First-principles data

With r2SCAN, we obtain for monoclinic MnFeNi2B4 in Pm a bulk modulus of 233 GPa. Calculations on the (110) surface of LaSiAsPH in Pca21 with r2SCAN yield a surface energy γ of 0.7 J m-2. With HSE06 with independent particles, we obtain for PdO2 in Pnnm (wavelength: 248) an α at 248 nm based on the HSE06 electronic structure of 121.45 per μm and an electronic contribution to the relative permittivity from HSE06 bands at the independent-particle level of 10.36. Calculations on KIr2As2 in I4/mmm with r2SCAN yield a mean atomic volume of 22 A^3/atom. With PBEsol, we obtain for Ca2Ir2In in Immm a calculated density of 8.95 g cm⁻³, a decomposition energy (negative if stable) of 47 meV atom⁻¹ and a N(EF) of 0.40 per eV per atom. With r2SCAN, we obtain for the Ti2GaC MAX phase(0001) surface in P63/mmc a surface energy γ of 2.3 J m-2. Calculations on the tetragonal BePt4S5(001) surface in I-4m2 with r2SCAN (remark: may be polar) yield a surface energy γ of 2.0 J m-2. Calculations on α-LiAlSi2O6 with r2SCAN yield a calculated density of 3.17 g cm⁻³, a decomposition energy (negative if stable) of 7 meV atom⁻¹ and an atomisation energy per atom of 6.18 eV per atom. In the lab, it shows a density of 3.2 g/cm³ (α-spodumene, approximate value). With r2SCAN, we obtain for the cubic Fe3Ni(211) surface in Pm-3n a vacuum work function of 4.2 eV. With r2SCAN+D4, we obtain for Ge2Po2Te3 in R-3m a calculated E_gap of 0.0 eV. With Boltzmann transport at a constant relaxation time (r2SCAN's bands fitted to HSE06's, with spin-orbit coupling), we obtain for cubic Cu16O7 in I-43m (temperature: 600, bands: hse06, doping: 21) a thermoelectric power for 10²¹ electrons/cm³ at 600 K assuming a constant relaxation time of -124 uV/K, a m*_cond (n-type, n = 10²¹ cm⁻³, T = 600 K) of 1.44 m_0, an electron complexity factor at 600 K and n = 10²¹ cm⁻³ of 2.1, a (S²σ)_max for electron doping (CRTA, τ = 10 fs, T = 600 K) of 35.8 μW/(cm K²), an n-type PF_max (best axis, 600 K, τ = 10 fs) of 35.8 μW/(cm K²) and an n-type power factor anisotropy at 600 K (best-axis peak over worst-axis value at the same doping) of 1.0. With r2SCAN+rVV10, for the best-conducting or the mean polarisation, we obtain for cubic Sr3MgO in Pm-3m (remark: above a zero of ε1 at 1.54 eV that is too damped to count) an energy of the lowest-lying plasmon mode for the most conducting or the mean polarization of 4.23 eV. With r2SCAN+rVV10, we obtain for CsAgSiTe3 in P2221 a calculated density of 4.87 g cm⁻³, a decomposition energy (negative if stable) of 91 meV atom⁻¹ and an atomisation energy per atom of 3.11 eV per atom. Calculations on tetragonal Ir2Pt4InSn in P4/mmm with PBEsol yield a magnetic moment of 0.0 μ_B/atom. Calculations on monoclinic Cu2ZnGeTe4 in Pc (temperature: 300, mass of: Zn, mass: 200.0) with Boltzmann equation in r2SCAN, with Zn's mass set to 200 yield a r2SCAN Boltzmann-transport lattice thermal conductivity κ_lat at 300 K, averaged over x, y and z, with the mass of one element artificially changed of 4.74 W m⁻¹ K⁻¹, a maximum directional κL at 300 K from the r2SCAN phonon Boltzmann transport equation with one element's mass modified of 4.99 W m⁻¹ K⁻¹, a κ_lat along the lowest-conductivity axis (T = 300 K, BTE, r²SCAN, mass of one atomic species changed) of 4.51 W m⁻¹ K⁻¹, a r2SCAN-BTE phonon thermal conductivity anisotropy factor (highest/lowest direction) at 300 K after changing the atomic mass of one element of 1.11, an isotopically pure average lattice thermal conductivity at 300 K (r2SCAN, BTE, one element's mass changed) of 4.87 W m⁻¹ K⁻¹ and an average phonon linewidth-to-frequency ratio at 300 K from the r2SCAN Boltzmann transport equation with the mass of one element modified of 1.63 %. With r2SCAN, we obtain for L10 CoNi in P4/mmm a smallest principal plasma frequency of 7.17 eV, a ħω_p (largest principal component) of 7.57 eV, a plasma frequency ωp along a of 7.57 eV, an ωp,b of 7.57 eV, a c-axis plasma frequency of 7.17 eV and a r.m.s. velocity on the Fermi surface of 6.12 10⁵ m/s. With HSE06, we obtain for Ba3Th3Au6Sb8 in R3 a calculated smallest direct gap of 1.14 eV. With r2SCAN+rVV10, we obtain for orthorhombic Hg2PoSe in Pmmn a calculated density of 8.83 g cm⁻³, a decomposition energy (negative if stable) of 162 meV atom⁻¹, an atomisation energy per atom of 1.65 eV per atom and a N(EF) of 0.40 per eV per atom. Calculations on the rhombohedral Cu4Zn5CoS10(0001) surface in R3m with r2SCAN yield a surface energy γ of 0.4 J m-2. With r2SCAN with the gap of HSE06, with independent particles, we obtain for half-Heusler LiMgP a film k at 633 nm of 0.00 and a film refractive index at 633 nm of 2.69. With r2SCAN, with independent particles, we obtain for rhombohedral Ta3N in R-3c a film k at 365 nm of 2.71 and a film refractive index at 365 nm of 2.87. Calculations on tetragonal Co3BeSi4 in P4/mmm with PBEsol yield a calculated E_gap of 0.0 eV. With PBEsol, we obtain for ScC in Immm a mean atomic volume of 12 A^3/atom. With HSE06, we obtain for tetragonal RbIn5Te8 in I-4m2 a calculated smallest direct gap of 1.50 eV. With r2SCAN, we obtain for triclinic Sr3Ti2Ge(BO3)6 in P-1 a bulk modulus of 123 GPa. With r2SCAN, we obtain for orthorhombic Al2GeO5 in Cmcm a bulk modulus of 217 GPa. Calculations on the monoclinic Al3BS6(11-2) surface in P21/c with r2SCAN yield a surface energy γ of 0.4 J m-2. With r2SCAN, we obtain for tetragonal BaCu2O in P4/nmm a bulk modulus of 81 GPa. With r2SCAN, we obtain for orthorhombic PtZn4 in Cmcm a calculated density of 10.85 g cm⁻³, a decomposition energy (negative if stable) of 33 meV atom⁻¹, an atomisation energy per atom of 2.64 eV per atom and a N(EF) of 0.22 per eV per atom. With r2SCAN's bands fitted to HSE06's (with spin-orbit coupling), we obtain for CsScSe2 in R-3m (temperature: 300, bands: hse06, carriers: electrons, doping: 19) a bandgap of the input band structure (HSE06 with SOC) of 2.01 eV. With r2SCAN, we obtain for orthorhombic ScAl2N3 in Cmc21 a bulk modulus of 185 GPa. Calculations on the hexagonal OsBe(10-13) surface in P-6m2 with r2SCAN yield a surface energy γ of 2.8 J m-2.